| compound | symmetry | system | theory | remark | result |
|---|---|---|---|---|---|
| initially bare Cu(111), after adsorbing 13.7 S per nm² | - | removal of one surface atom as Cu(g), 0.66 nm² cell | RPBE//r2SCAN+rVV10 | not checked against measurements; a rebuilt layer, which a real surface needn't reach; an upper bound | ΔE$_{removal}$ at the most favorable site found, with any ligands drawn from the surface 3.01 eV |
| the Σ3 (771)/(113)[1-10] asymmetric tilt grain boundary in diamond-cubic Si | - | - | r2SCAN meta-GGA | - | r$_{min}$(Si–Si) 2.30 Å |
| the reaction Ru(dmbd)(CO)3* + O* → Ru(CO)3* + CH3C(CH2)C(CH2)(CH3)O* on Ru(10-11) | - | dmbd: 2,3-dimethylbutadiene | harmonic transition-state theory on rev-vdW-DF2 | this method missed its lab check on barriers; a much lower path may exist | 200 °C forward rate constant per site at unit coverages, log10(k/s⁻¹) -9.8; 300 °C forward rate constant per site at unit coverages, log10(k/s⁻¹) -5.6; 400 °C forward rate constant per site at unit coverages, log10(k/s⁻¹) -2.6 |
| wurtzite ZnO with 16.7% Mg on the cation sublattice | - | relaxed lattice parameters and positions (zero stress), one Zn$_{40}$Mg$_{8}$O$_{48}$ SQS, no configurational averaging | DFT-LDA | not checked against measurements | open-circuit LA velocity along c, v$_{L}$^D 6.72 km/s |
| a-SiO$_{2}$ (4.1 OH/nm²) | - | surface O atom (bonded to Si, and to O of the adsorbate; accepting an H bond from O; 2.0 Å below the adsorbate-free surface's top heavy atom) beside adsorbed atomic O, areal coverage of 0.69 per square nanometer | r2SCAN ΔSCF on r2SCAN+rVV10 geometries | its lab check passed, but had no case like this; one small patch, and a learned potential made the glass; the surface is metastable, as it has a lower form; a bond of the surface opens | O 1s CLS in the initial-state approximation, relative to the substrate peak 1.71 eV |
| Al(CH$_{3}$CH(CH$_{2}$)CH$_{3}$)F* → Al(CH$_{3}$CH(CH$_{2}$)CH$_{3}$)* + F* on Al-terminated Al$_{3}$Ti(110) | - | - | optB88-vdW//rev-vdW-DF2 | this method puts whole depositions too far uphill | ΔE$_{rxn}$ (species adsorbed separately) 0.45 eV |
| Zr5Pb3 | P63/mcm | r2SCAN structure | DFT (PBEsol) | - | ρλ along the a axis at constant λ 38.1 ×10⁻¹⁶ Ω m²; product of bulk resistivity and electron mean free path for current along c, with constant mean free path 19.3 ×10⁻¹⁶ Ω m²; ρλ (constant λ, from direction-averaged σ) 28.8 ×10⁻¹⁶ Ω m² |
| BHCl* dissociation to BCl* + H* at the (111) surface of iridium | - | - | rev-vdW-DF2 | this method missed its lab check; the saddle is mainly another motion than the bond's breaking | forward activation barrier from the adsorbed reactant 0.13 eV |